r2SCAN meta-GGA predicts that hexagonal La2RhAl3 (P63/mmc, no. 194) has a volume of 21.2 Å³ per atom.

r²SCAN+rVV10 predicts that trigonal RbTlMgBr6 (P312, no. 149) has a bromine 4p band centre (filled states only, valence band top at zero) of -1.07 eV.

r²SCAN + SOC predicts that rhombohedral RbTaCl6 (R-3m, no. 166) has a r2SCAN band gap with spin-orbit coupling of 2.66 eV.

r2SCAN meta-GGA predicts that TiTaMo (P3m1) has a Fermi-level density of states g(E_F) in the presence of SOC of 1.02 per eV per atom.